Simulation summary

When the (11-20) surface of AgMnSe2 (space group P-3m1) (3.8 Å film) is calculated with HSE12, the highest spin magnetic moment among all atomic sites is 4.302 μB.
We ran HSE06 on a (111) surface slab of Cs2MnBr6 (about 12 Å thick (on the ordered crystal's own axes), with Tl for the outermost Cs) and found that its highest spin magnetic moment among all atomic sites is 3.454 μB.
We ran HSE06 on the CmCl3 (0001) surface (space group No. 176) (6.2 Å film) and found that its highest spin magnetic moment among all atomic sites is 6.781 μB.
We ran MS1 on Cu4CoSn2S7 (space group No. 5) (remark: not the ground state) and found that its highest spin magnetic moment among all atomic sites is 2.356 μB.
We ran rVV10 on H4MnPO5F (space group No. 2) and found that its highest spin magnetic moment among all atomic sites is 4.363 μB.
When U2N3 (space group P-3m1) is calculated with HSEsol, the highest spin magnetic moment among all atomic sites is 1.240 μB.
We ran PBEsol on W substituting for Ta in InTaO4 (space group No. 12) (1 in 6) (remark: doubtful: two programs disagree under PBEsol) and found that its highest spin magnetic moment among all atomic sites is 0.359 μB.
When the beta-RbCrCl3 (100) surface (space group No. 12) (12.0 Å film) is calculated with r²SCAN (remark: not the ground state), the highest spin magnetic moment among all atomic sites is 3.594 μB.
When the Sr2FeNbO6 (010) surface (space group No. 14) (11.1 Å film) is calculated with HISS (remark: not the ground state), the highest spin magnetic moment among all atomic sites is 4.175 μB.
When Be substituting for Si in SiO2 (space group P6322) (1 in 12) is calculated with MVS (remark: doubtful: the cell's symmetry or starting geometry may have kept it from a lower structure), the highest spin magnetic moment among all atomic sites is 0.384 μB.
When a freestanding sheet of YFeF6 is calculated with r2SCAN+rVV10, the highest spin magnetic moment among all atomic sites is 4.180 μB.
We ran r2SCAN+D3(BJ) on N substituting for O in SrHOBr (space group P63mc) (1 in 8) (remark: doubtful: differences from other cells or methods may come from unequal k-meshes, smearings or other settings) and found that its highest spin magnetic moment among all atomic sites is 0.296 μB.
When ilmenite-type NiTiO3 is calculated with MS1 (remark: not the ground state), the highest spin magnetic moment among all atomic sites is 1.668 μB. As measured, it has an ordered moment of 2.2 μB (trigonal, for Ni, 4.2 K).
We ran HSE06 on the CuNb2O6 (100) surface (space group No. 2) (10.9 Å film) (remark: not the ground state) and found that its highest spin magnetic moment among all atomic sites is 0.769 μB.
When As substituting for O in rock-salt SrO (1 in 16) is calculated with optPBE-vdW, the highest spin magnetic moment among all atomic sites is 0.314 μB.
When Hf3V2Se9Te (space group P3m1) is calculated with HSE06+D3(BJ), the highest spin magnetic moment among all atomic sites is 1.838 μB.
We ran HSE06 on a neutral As vacancy in NpAsSe (space group P4/nmm) (24-atom cell) and found that its highest spin magnetic moment among all atomic sites is 3.582 μB.
When the (11-20) surface of LaNiO6I (space group P312) (5.2 Å film) is calculated with HSE06, the highest spin magnetic moment among all atomic sites is 0.877 μB.
We ran PBEsol on MnAuO3 (space group P-1) (remark: not the ground state; doubtful: the moment doesn't fit the electron count, so bands are partly filled on this k-mesh) and found that its highest spin magnetic moment among all atomic sites is 3.107 μB.
When BaMnPtO6 (space group No. 149) is calculated with PBEsol (remark: doubtful: the moment doesn't fit the electron count, so bands are partly filled on this k-mesh), the highest spin magnetic moment among all atomic sites is 1.701 μB.
We ran PBEsol on the Mn2Ge (001) surface (space group No. 139) (12.3 Å film) and found that its highest spin magnetic moment among all atomic sites is 2.510 μB.
When Pr2Fe2O3Se2 (space group No. 139) is calculated with HSE06, the highest spin magnetic moment among all atomic sites is 3.289 μB.
We ran r²SCAN on a neutral Sc monovacancy (14-fold site) in Sc6NiGa2 (space group No. 189) (27-atom cell) and found that its highest spin magnetic moment among all atomic sites is 0.378 μB.
When the CrTi2ZrN4 (11-20) surface (space group No. 160) (6.1 Å film) is calculated with HISS (remark: doubtful: the result may have an error that comes from the set-up or the analysis), the highest spin magnetic moment among all atomic sites is 2.848 μB.